According to rev-vdW-DF2, the band of the symmetric Ge-H stretch of GeH3 bonded to Ge (one mode per cell) at the reacting site after the step GeH4(g) → GeH3* + H* (at the two atoms of one dimer (bare Si and bare Ge)) on (001) face of silicon (2×1 structure, rest of the surface covered with H) (2.4 nm² cell) (remark: not checked against measurements; the product may have lower forms) has an infrared intensity per cell for polarization perpendicular to the surface of 29 km/mol.
At the RPBE//rev-vdW-DF2 level, SiH4 adsorbed on Ni/Si-terminated NiSi(111) precovered with 0.6 iPr-dad per nm² (1.54 nm² cell, iPr-dad: 1,4-diisopropyl-1,4-diazabutadiene) (remark: the same calculation in rev-vdW-DF2 missed its lab check on clean surfaces; the clean surface's cell may differ in width) shows an E_ads − E_ads(clean surface), positive if weaker of 0.00 eV.
According to r2SCAN-D4//ωB97X-D3(BJ), the gas-phase reaction Hf(CH3O)3Cp + HOSiH2OSiH2OH → Hf(OSiH2OSiH2OH)(CH3O)2Cp + CH3OH (second reactant: a molecular model of a pair of neighbouring silanols; surface modeled: silica) (remark: not checked against measurements; the new group bends back onto the metal, which a surface may not allow) has a molar reaction enthalpy Δ_rH at T = 298 K of -43.8 kJ mol⁻¹.
According to r2SCAN on r2SCAN+rVV10 geometries, a C atom (in C2H6N; bonded to 3 H and N; one of 2 alike) of reacted Sn(NMe2)4 (split into C6H18N3Sn (on Ru) and C2H6N (on Ru)) on pristine ruthenium (0001) substrate (coverage 0.99 per nm²) (remark: other products may be lower) has a Bader effective charge of carbon in the ground state of 0.34 e, a q_Bader(C) with the core hole (hole charge included) of -0.78 e, a Bader electrons gained by the adsorbate upon core-hole creation (overestimates the charge transfer) of 0.64 and a peak-to-peak variation of the initial-state carbon 1s shift among like atoms of 0.18 eV.
According to RPBE at r2SCAN's lattice, the Ge(Si)-Hᵢ complex in α-quartz SiO₂ (space group P3₂21, trigonal) (charge -1, C1 symmetry, local vibrational mode: the 2nd highest of 2, a bend or wag of H across its bond to O, in a phonon gap) (remark: its lab check passed, but had no case like this; the structure may be metastable in r2SCAN) has a harmonic wavenumber of 949 cm-1.
At the r2SCAN+rVV10 level, the reaction Si-O + HCl → Si-Cl + H-O of one molecule with one Si-O bond in fluorosilicate glass (SiOF) with 7% F (modelled as Si36F8O68) (at one 1.59 Å bond picked as typical, with the attacked Si bonded to 1 F and 3 O, and the leaving O to 2 Si at an angle of 153° to the bond, before the molecule comes) (remark: the glass is a bond-switching model) shows a QTAIM charge of the attacked Si center of 3.28 e and a partial charge (Bader) on the leaving O of -1.64 e.
At the DFT-r2SCAN level, a Zn atom (bonded to 4 O; 3.02 Å from the defect) at interstitial H (charge +1; as a hydroxyl; nearest metals In at 2.8 Å, Zn at 2.9 Å, In at 3.0 Å, Zn at 3.0 Å and In at 3.1 Å) in low-density amorphous InGaZnO₄ (5.24 g/cm³) (remark: such values missed their lab check; a learned potential made the glass; includes a lasting rearrangement of the glass) shows a ⁶⁷Zn NQCC (C_Q) of 30.3 MHz and a η (EFG) of 0.26.
At the DFT-HSE06 level, the Va(Ga)-Va(P) complex in GaP (charge +1, spin 1/2, about Cs symmetry, nucleus: P with 3 Ga at 2.35 Å, with the most spin) shows a local spin population from Voronoi analysis of 0.597 electrons, a l = 0 projected spin population in the atom's PAW sphere of 0.028 electrons, a p-orbital spin population in the atom's PAW sphere of 0.314 electrons and a N_d↑ − N_d↓ in the atom's PAW sphere of -0.002 electrons.
According to r2SCAN + T-matrix and Boltzmann transport, an Oᵢ center in AlN (neutral, 1e20 defects/cm³, averaged over directions) (remark: this method missed its lab check) has a κ_lat at 300 K with defect-induced IFC changes alone (defect mass set to zero) of 219 W/m-K.
According to DFT-r2SCAN, an In atom (bonded to 5 O; to 6 O without the defect; 2.61 Å from the defect) at interstitial H (charge +1; as a hydroxyl; nearest metals In at 2.5 Å, In at 2.6 Å, In at 2.6 Å, In at 2.9 Å and In at 3.1 Å) in In-Ga-Zn oxide (amorphous, 10:1:1 metal atomic ratio) (remark: such values missed their lab check, which had only other elements; a learned potential made the glass) has a ¹¹⁵In quadrupole coupling C_Q (eQV_zz/h) of 149 MHz and a η (EFG) of 0.87.
At the r2SCAN+rVV10 level, one Cs atom on free-standing monolayer 1H-MoS2 with one S vacancy in the upper face (at the transition state for passing through) shows a sheet deformation energy of 7.99 eV.
According to DFT-PBEsol, Zr2Al (space group I4/mcm) (remark: not checked against measurements) has a combined area of the spin-up and spin-down Fermi surfaces of 25.3 Å⁻², an average carrier speed at the Fermi level of 3.39 ×10⁵ m/s and a N(E_F) of 1.05 states/(eV atom).
At the RPBE ΔSCF on r2SCAN+rVV10 geometries level, an O atom (bonded to C) of intact adsorbed CO on bare Rh(111) (coverage 1.01 per nm²) shows an O 1s core-electron binding energy (CEBE) from E_F on a scale anchored to one measured line of 530.35 eV.
According to rev-vdW-DF2, Sc(CH3NC(CH3)NCH2) adsorbed on Al/Sc-terminated Al3Sc(111) precovered with 12.1 N per nm² (1.16 nm² cell) (remark: this method missed its lab check on clean surfaces; the surface itself rearranges; the layer rearranges into a lower form than its reference; the layer has a lower arrangement that the search missed; may include a further rebuilding of the surface; it binds differently on the clean surface) has an E_ads − E_ads(clean surface), positive if weaker of -2.85 eV.
According to PBE0-D3(BJ)//ωB97X-D3(BJ), La(OH)₂⁻ formation through loss of neutral OH in DEA to gaseous La(OH)₃ (remark: not checked against measurements) has a reaction threshold energy from thermochemistry at 0 K of 4.49 eV.
According to rev-vdW-DF2//r2SCAN+rVV10, the etch step (*Ge)(*GeH)(*Si)SiH + HF(g) → (*GeH)(*Si)SiHF + *GeH (HF breaking the Si-Ge back bond) on (100) surface of Si₀.₅Ge₀.₅ in the 2×1 reconstruction with one H at each end of every dimer (at the Si that starts bonded to H at 1.49, Si at 2.36, Ge at 2.40 and Ge at 2.45 Å, whose 2.40 Å bond breaks, 1.22 nm² cell) (remark: not checked against measurements; one random arrangement of the alloy) has an adsorption energy of the pre-reaction complex (negative if exothermic) of -0.20 eV and an E(product) − E(separated reactants) of -0.26 eV.
At the transition-state theory on ωB97M-V//r2SCAN+rVV10 with a CCSD(T) cluster correction level, the reaction N-H* + Si2Cl6 → N-Si(SiCl3)Cl2* + HCl (first ligand exchange; SiCl3 = trichlorosilyl) on β-Si₃N₄(0001) with mixed NH₂ (6.0 per nm²) and NH (6.0 per nm²) termination (1.50 nm² cell) (remark: r2SCAN+rVV10 missed its lab check on barriers) shows a common logarithm of the barrier-crossing frequency per free site, in s⁻¹, from the gas at 1 Torr and 100 °C of 2.3, a common logarithm of the barrier-crossing frequency per free site, in s⁻¹, from the gas at 1 Torr and 200 °C of 1.6, a common logarithm of the barrier-crossing frequency per free site, in s⁻¹, from the gas at 1 Torr and 300 °C of 1.2, a common logarithm of the barrier-crossing frequency per free site, in s⁻¹, from the gas at 1 Torr and 400 °C of 0.9, a log10 of the rate constant in s⁻¹ from the adsorbed state at 100 °C of 6.8 and a log10 of the rate constant in s⁻¹ from the adsorbed state at 200 °C of 8.1.
According to scalar-relativistic ωB97M-V, an isolated pair of neutral Si and Cs atoms (lowest electronic state found, relative to the separate atoms) (remark: not checked against measurements) has an interaction potential at an internuclear distance of 0.25 Å of 8087.1 eV, an interaction potential at an internuclear distance of 0.3 Å of 5394.8 eV, an interaction potential at an internuclear distance of 0.35 Å of 3698.0 eV, an interaction potential at an internuclear distance of 0.4 Å of 2595.4 eV, an interaction potential at an internuclear distance of 0.45 Å of 1882.6 eV and an interaction potential at an internuclear distance of 0.5 Å of 1410.1 eV.
According to ωB97M-V/SMD//B3LYP-D4, the intermediate in the aqueous cleavage of the Si-C bond of Si(NH2)3-CH2SiH3 (a cluster model of SiCN) by F⁻ (3 further explicit waters, etchant at 1 mol/L, associative path; at this point: adduct) has a Si–C(leaving group) Wiberg bond index of 0.71, a central Si atomic charge (IAO) of 1.69 e, an IAO atomic charge on the departing C atom of -1.10 e and a Wiberg bond index (WBI) for the new Si-F bond of 0.41.
According to DFT-HSE06, Os on Ga's site in wurtzite GaN (space group P63mc) (net spin 1 μB at charge +2 and 0 μB at charge +1) has a mass-weighted atomic displacement between the relaxed +2 and +1 charge states of 1.36 amu^½ Å and a maximum displacement of any atom between the q = +2 and q = +1 geometries of 0.07 Å.
At the DFT-r2SCAN level, amorphous indium zinc oxide (1:5 In:Zn) with one O replaced by N (charge -1, as a nitride ion, with N bonded to Zn at 1.94 Å, Zn at 1.96 Å, In at 2.10 Å, In at 2.14 Å) (remark: a learned potential made the glass) shows a highest harmonic vibrational frequency of the defect atoms (host fixed) of 632 cm-1 and a Bader charge on that N atom of -1.50 e.
According to HSE06 on r2SCAN geometries, an In atom (neighbours O at 2.09, 2.11, 2.12, 2.13 and 2.21 Å; nearest metal Zn at 2.98 Å; 3.13 Å from the defect) at interstitial H (charge 0; as H on metal; nearest metals Zn at 1.8 Å, Zn at 1.8 Å, Ga at 3.1 Å, In at 3.1 Å and Zn at 3.2 Å) in In-Ga-Zn oxide (amorphous, 1:1:4 metal atomic ratio) (remark: a learned potential made the glass; the structure isn't a minimum in HSE06; this method's Ga and In couplings were 30 to 70% too small in two measured radicals; the isotropic part lacks core polarization; this form is never the stable one in HSE06) has an a_iso(¹¹⁵In) of -55.2 MHz, a ¹¹⁵In hyperfine coupling tensor principal component (smallest in magnitude) of -53.8 MHz, a principal hyperfine parameter A_ii of ¹¹⁵In (second largest in magnitude) of -54.3 MHz and a ¹¹⁵In hyperfine coupling tensor principal component (largest in magnitude) of -57.6 MHz.
According to RPBE//rev-vdW-DF2, SiCl4 adsorbed on Si-terminated TiSi(210) (axes b < c < a) (remark: the same calculation in rev-vdW-DF2 missed its lab check) has a binding energy to the surface (negative if bound) of 0.23 eV and a ΔE_f (vs. HCl(g), SiH₄(g), H₂(g)) of -2.52 eV.
At the r2SCAN ΔSCF on r2SCAN+rVV10 geometries level, a C atom (in CH3AlCl; bonded to 3 H and Al) of reacted AlMe2Cl (split into CH3AlCl (on Mo and O) and CH3 (on Mo)) on p(2×1)-O/Mo(110) (0.5 ML, threefold hollow) (coverage 0.89 per nm²) (remark: its lab check passed, but had no case like this; other products may be lower; the hole is probably overscreened in this small cell) shows a C 1s core-electron binding energy (CEBE) from E_F on a scale anchored to one measured line of 284.04 eV.
According to rev-vdW-DF2, adsorbed CHC on the (111) surface of copper (0.9 nm² cell) has a mean energy of formation per adsorbate from CH₄(g) and H₂(g) at 1.1 per nm² of 3.88 eV, a mean energy of formation per adsorbate from CH₄(g) and H₂(g) at 4.4 per nm² of 3.93 eV, a mean energy of formation per adsorbate from CH₄(g) and H₂(g) at 5.5 per nm² of 3.97 eV, a mean energy of formation per adsorbate from CH₄(g) and H₂(g) at 6.7 per nm² of 4.03 eV, a mean energy of formation per adsorbate from CH₄(g) and H₂(g) at 7.8 per nm² of 4.07 eV and a mean energy of formation per adsorbate from CH₄(g) and H₂(g) at 8.9 per nm² of 4.20 eV.
At the DFT-r2SCAN level, an O atom (bonded to 3 In and 1 Zn; 2.46 Å from the defect) at an O vacancy holding two H (charge 0; as two H on metals; the missing O was bonded to 3 In and 1 Zn; nearest metals Zn at 1.9 Å, In at 2.1 Å, In at 2.2 Å, In at 2.7 Å and Zn at 3.2 Å) in amorphous In-Zn-O with In:Zn = 1:1 (remark: not checked against measurements; a learned potential made the glass; with the core hole its sign may differ) shows an initial-state chemical shift of the O 1s binding energy from its mean in the defect-free film of 0.41 eV and an O 1s binding energy shift in the initial-state approximation, relative to the same atom without the defect of -0.08 eV.
At the a mean-field microkinetic model on rev-vdW-DF2 (worse than guessing on published processes) level, thermal ALD of RuAl on Al-terminated RuAl(100) from RuH2(PF3)4, then AlH(CH3)2 (doses: 10 Pa for 2 s then 100 Pa for 10 s, with 5 s purges) (remark: this model missed its lab check; growth from the precursor alone may be false; no growth of RuAl, with solid RuP2 favoured; that may be false, as this functional puts deposition too far uphill) shows a net Al gain per ALD cycle at a substrate temperature of 100 °C of 0.00 atoms/nm² and a net Ru gain per ALD cycle at a substrate temperature of 100 °C of 0.00 atoms/nm².
According to DFT-r2SCAN, a Ga atom (bonded to 4 O; 3.59 Å from the defect) at an O vacancy holding one H (charge -1; as H on metal; the missing O was bonded to 3 In and 1 Zn; nearest metals Zn at 1.9 Å, In at 2.2 Å, In at 2.6 Å, In at 3.1 Å and Zn at 3.7 Å) in In-Ga-Zn oxide (amorphous, 1:1:2 metal atomic ratio) (remark: not checked against measurements; a learned potential made the glass; metals trap two of the electrons, and in HSE06 such forms are almost never as stable as charge +1; includes a lasting rearrangement of the glass; without the cell's charged background, about 0.2 eV higher per unit of positive charge; with the core hole its sign may differ) has an initial-state chemical shift of the Ga 1s binding energy from its mean in the defect-free film of -0.20 eV and a Ga 1s binding energy shift in the initial-state approximation, relative to the same atom without the defect of -0.14 eV.
At the RPBE level, diffusion of the Si vacancy along the coincidence interface of Si-terminated NiSi2(111) with Ti-terminated TiN(111) (matched at 7:12 surface cells, rotated by 10.9°, TiN strained by -2.8% and -2.8%) (remark: the same calculation in r2SCAN missed its lab check; an idealized interface) shows an E_seg relative to the same defect in bulk NiSi₂ (negative = bound) of -0.05 eV.
At the ωB97M-V//ωB97X-D3(BJ) level, gaseous Ru(NH2) (name: amidoruthenium) (remark: a ground state's spin is unsure; spin-contaminated) shows a contribution of ruthenium 5s atomic orbitals to the molecular orbital holding the excess electron in the relaxed anion of 82 %, a contribution of ruthenium 4d atomic orbitals to the molecular orbital holding the excess electron in the relaxed anion of 8 %, an added-electron orbital character not attributable to occupied free-atom shells (geometry-optimized anion) of 8 % and an rms radius of the added electron's orbital at the anion equilibrium geometry of 2.6 Å.
According to harmonic transition-state theory on RPBE//rev-vdW-DF2, the surface reaction CH₂N_ads → CH₂_ads + N_ads on single-crystal W(110) has a log10 of the forward rate coefficient in s⁻¹ at 200 °C of 3.7, a log10 of the forward rate coefficient in s⁻¹ at 300 °C of 5.4, a log10 of the forward rate coefficient in s⁻¹ at 400 °C of 6.6 and a common logarithm of the rate constant of the back reaction in s⁻¹ per site, at 300 °C and unit coverages of -2.1.
At the DFT-r2SCAN level, an Al atom inserted into amorphous Si₄O₅N₂ (charge 0, mean over cells) (remark: a learned potential made the glass; charge or spin leaves the guest in some cells) shows a Bader net charge q_B of Al at the initial site of the migration path of 2.05 e, a total spin moment at the initial state (IS) of the hop of 1 μ_B, a d_min(Al–X), X = any atom, migration initial state of 1.75 Å and a strain energy of the glass in the initial state of migration of 6.07 eV.